DFT results

Crystal  Symmetry  Functional  Formation energy [eV per atom]
CdHgBe4S6  P3m1  DFT-HSE06  -0.8